First-principles data

[DFT (r2SCAN)] tetragonal Al1 Bi1 O3 (P4mm, tetragonal): crystallographic density D_x = 7.99 g cm⁻³, cohesive energy E_c = 5.14 eV/atom; vs lab value: Al1 Bi1 O3 (perovskite, R3c): density 8.201 g/cm³ (from unit-cell volume)
[DFT (r2SCAN)] trigonal Ga1 O6 Te1 Y1 (P312, trigonal): crystallographic density D_x = 5.76 g cm⁻³, decomposition energy (negative if stable) = -14 meV/atom, cohesive energy E_c = 5.17 eV/atom
[DFT (r2SCAN)] RaBaCu4As4 (P4mm): crystallographic density D_x = 7.45 g cm⁻³, decomposition energy (negative if stable) = 32 meV/atom, cohesive energy E_c = 3.61 eV/atom, density of states at the Fermi level = 0.36 per eV per atom
[r²SCAN+rVV10] tetragonal Ag1 In1 Se1 (P4/nmm, tetragonal): crystallographic density D_x = 6.85 g cm⁻³, decomposition energy (negative if stable) = 244 meV/atom, cohesive energy E_c = 3.03 eV/atom
[DFT (r2SCAN)] tetragonal Li1 Pt1 Si4 (I4/mcm, tetragonal): crystallographic density D_x = 6.07 g cm⁻³, cohesive energy E_c = 4.46 eV/atom, density of states at the Fermi level = 0.367 per eV per atom
[DFT (r2SCAN)] cubic barium tin oxide: crystallographic density D_x = 7.16 g cm⁻³, decomposition energy (negative if stable) = -36 meV/atom, cohesive energy E_c = 5.23 eV/atom; vs lab value: density 7.232 g/cm³ (perovskite type, X-ray cell volume)
[DFT (r2SCAN)] RhIrP (Pnma): crystallographic density D_x = 13.30 g cm⁻³, decomposition energy (negative if stable) = 172 meV/atom, cohesive energy E_c = 5.81 eV/atom, density of states at the Fermi level = 0.71 per eV per atom
[r²SCAN+rVV10] monoclinic Ca4 Ge1 S5 (P2₁/m, monoclinic): crystallographic density D_x = 2.74 g cm⁻³, decomposition energy (negative if stable) = 34 meV/atom, cohesive energy E_c = 4.85 eV/atom